Simulation summary

With r²SCAN+rVV10, we obtain for wz-AlN:Ca,Si with 8.33% Ca and 8.33% Si as percentages of all cation sites ((0001) layer biaxially strained by -3%, one quasi-random Al<sub>40</sub>Ca<sub>4</sub>Si<sub>4</sub>N<sub>48</sub> structure, one polar domain) a clamped-ion piezoelectric coefficient e33 of -0.57 C m⁻², an internal-strain term of e33 of 1.53 C m⁻² and a clamped-ion C33 of 508 GPa.

Calculations on wurtzite AlN alloyed with Lu at 16.7% of the cation sites ((0001) layer biaxially strained by -2%, one quasi-random Al<sub>40</sub>Lu<sub>8</sub>N<sub>48</sub> structure, one polar domain) with r²SCAN+rVV10 yield a clamped-ion piezoelectric coefficient e33 of -0.59 C m⁻², an internal-strain term of e33 of 1.95 C m⁻² and a clamped-ion C33 of 448 GPa.

Calculations on wurtzite AlN alloyed with Lu at 8.33% of the cation sites (unstressed single-domain crystal, disorder represented by a single Al<sub>44</sub>Lu<sub>4</sub>N<sub>48</sub> quasirandom cell) with r²SCAN+rVV10 yield a clamped-ion piezoelectric coefficient e33 of -0.45 C m⁻², an internal-strain term of e33 of 2.16 C m⁻² and a clamped-ion C33 of 442 GPa.

Calculations on polar orthorhombic (Pca21) ZrO<sub>2</sub> with Er on 6.25% of the cation sites and compensating vacancies on 1.56% of the O sites ((111) layer strained biaxially by +2%, random alloy modelled by a single Zr<sub>30</sub>Er<sub>2</sub>O<sub>63</sub> SQS, no domain walls, long axis as 1 and polarization direction as 3, fluorite taken as the nonpolar reference) with r²SCAN+rVV10 yield a clamped-ion piezoelectric coefficient e33 of 0.58 C m⁻², an internal-strain term of e33 of -1.97 C m⁻² and a clamped-ion C33 of 405 GPa.

Calculations on wurtzite AlN with Y on 16.7% of the cation sites ((0001) film at -2% biaxial strain, one quasi-random Al40Y8N48 cell, single domain) with r²SCAN+rVV10 yield a clamped-ion piezoelectric coefficient e33 of -0.61 C m⁻², an internal-strain term of e33 of 1.98 C m⁻² and a clamped-ion C33 of 438 GPa.

Calculations on wz-AlN:Ca,Ti with 16.7% Ca and 16.7% Ti as percentages of all cation sites ((0001) layer biaxially strained by +2%, one quasi-random Al<sub>32</sub>Ca<sub>8</sub>Ti<sub>8</sub>N<sub>48</sub> structure, one polar domain) with r²SCAN+rVV10 yield a clamped-ion piezoelectric coefficient e33 of -0.49 C m⁻², an internal-strain term of e33 of 2.43 C m⁻² and a clamped-ion C33 of 352 GPa.

With r²SCAN+rVV10, we obtain for polar orthorhombic (Pca21) Hf0.5Zr0.5O2 with Al on 6.25% of the cation sites and Ta on 6.25% of the cation sites (stress-free, one quasi-random Hf14Zr14Al2Ta2O64 cell, single domain, axis 1 the long one and 3 along the polarization as counted from fluorite) a clamped-ion piezoelectric coefficient e33 of 0.60 C m⁻², an internal-strain term of e33 of -2.29 C m⁻² and a clamped-ion C33 of 450 GPa.

Calculations on wz-AlN:Be,Hf with 25% Be and 25% Hf as percentages of all cation sites (unstressed single-domain crystal, disorder represented by a single Al<sub>24</sub>Be<sub>12</sub>Hf<sub>12</sub>N<sub>48</sub> quasirandom cell) with r²SCAN+rVV10 yield a clamped-ion piezoelectric coefficient e33 of -0.44 C m⁻², an internal-strain term of e33 of 3.27 C m⁻² and a clamped-ion C33 of 421 GPa.